According to GGA-PBEsol, a free-standing 2D crystal of ordered W₀.₅Mo₀.₅S₂ (-1.5% biaxial strain in its plane) has a calculated smallest direct gap of 1.854 eV. At the r²SCAN level, Ti4Co7Ge3Si3 (R3m) (at 8 GPa) shows a change in volume of -3.669 %. According to GGA-PBE, a free-standing 2D crystal of Mg₂SiSe₆S (+1.5% biaxial strain in its plane) (remark: doubtful: the cells may differ in a second way, such as a distortion that only some of them made, so their differences needn't come from the stated change) has an ionization potential of 6.04 eV. At the r²SCAN level, InAl2As2Bi (P3m1) shows a formation energy of -0.28 eV/atom. At the LAK level, PdPtS₂ (#25) (remark: doubtful: it includes the strain energy of another functional's geometry) shows a formation energy of -0.61 eV/atom. At the EAM (force field) level, CoPd₃Fe₂ (#38) (remark: without LO-TO splitting) shows a highest zone-center phonon of 238 cm-1. At the rev-vdW-DF2 level, W4S3Se3Te2 (P3m1) shows a hole mass (harmonic mean over directions) of 0.779 m_e. According to PBE+D3(BJ), WMoSSe₃ (#31) (+0.5% biaxial strain in the (010) plane) has a volume of 19.3 Å³/atom. According to GGA-PBEsol, a free-standing 2D crystal of titanium nitride iodide (+2% uniaxial strain along a shortest lattice vector) has a transverse strain in the plane of -0.478 %. According to Stillinger-Weber (force field), a sheet of WMoSe4 (+4.5% biaxial strain in its plane) has an energy relative to the unstrained cell of 52.42 meV/atom and a mean in-plane stress, positive in tension of 5.400 N/m. At the MACE-MPA-0 (machine-learned potential) level, Ir₃In (#221) shows a formation energy of 0.12 eV/atom. At the DFT-LDA level, Ta₂Se₅ (#55) shows a volume of 26.9 Å³/atom. According to rev-vdW-DF2, α-tin monoselenide has a calculated band gap of 0.55 eV. Measurements on SnSe (Pnma) find a band gap of 0.9 eV (Pnma, indirect). According to GGA-PBEsol, LiMg₁₄BiO₁₆ (#123) has a volume of 9.9 Å³/atom. At the GGA-PBEsol level, HfZr₂S₆ (#164) (-1.2% biaxial strain in the (10-10) plane) shows a calculated band gap of 0.00 eV. According to rigid-ion Morse (force field), ordered Ge₀.₂₅Si₀.₇₅O₂ (#149) (P312 order with 50% unlike pairs) has a volume of 17.6 Å³/atom.